MACE-MPA-0 (machine-learned potential) run on (001)-oriented In2PtSr surface in Cmcm, 16.0 Å film finished: surface energy = 0.74 J/m²
DFT (PBE) run on (100)-oriented Sn2SSe surface in Pmn21, 8.2 Å film finished: surface energy = 0.30 J/m²
DFT (PBEsol) run on (110)-oriented CoMnV2 surface in P4/mmm, 4.0 Å film finished: surface energy = 2.69 J/m²
rev-vdW-DF2 run on (10-10)-oriented hexagonal close-packed technetium surface, 9.4 Å film (remark: doubtful: it includes the strain energy of another functional's geometry) finished: surface energy = 2.88 J/m²
revPBE run on (100)-oriented SiHfO4 surface in P4/nbm, 5.0 Å film (remark: doubtful: it includes the strain energy of another functional's geometry) finished: surface energy = 0.41 J/m²
DFT (PBE) run on (010)-oriented GaNi2As surface in Pmc21, 17.4 Å film finished: surface energy = 1.25 J/m²
DFT (PBE) run on (010)-oriented Zn5S4Se surface in Cm, 7.7 Å film (remark: doubtful: it includes the strain energy of another functional's geometry) finished: surface energy = 0.48 J/m²
RPBE run on MgGeO3 in C2/m, (100) surface, 18.5 Å film finished: surface energy = 0.21 J/m²
MACE-MPA-0 (machine-learned potential) run on GeSnO4 in Cmmm, (010) surface, 13.3 Å film finished: surface energy = 1.02 J/m²
RPBE run on (11-20)-oriented Ti2CO surface in R-3m, 6.0 Å film (remark: doubtful: it includes the strain energy of another functional's geometry) finished: surface energy = 2.59 J/m²
PET-OMat-S (machine-learned potential) run on (110)-oriented Ni3FeB2 surface in Fmm2, 7.2 Å film (remark: not the ground state) finished: surface energy = 2.32 J/m²
DFT (PBEsol) run on (100)-oriented Nb2AsP surface in Pmm2, 11.8 Å film finished: surface energy = 2.62 J/m²
DFT (PBE) run on (010)-oriented MoWSi4 surface in Cmmm, 7.9 Å film finished: surface energy = 2.33 J/m²
MACE-MPA-0 (machine-learned potential) run on (001)-oriented rutile chromium(IV) oxide surface in P42/mnm, 5.8 Å film finished: surface energy = 1.25 J/m²
RPBE run on (100)-oriented RuMn2Ge surface in Ama2, 6.1 Å film (remark: doubtful: it includes the strain energy of another functional's geometry) finished: surface energy = 1.58 J/m²
DFT (PBE) run on (001)-oriented GdFeO3-type monostrontium ruthenate surface, 5.5 Å film finished: surface energy = 0.96 J/m²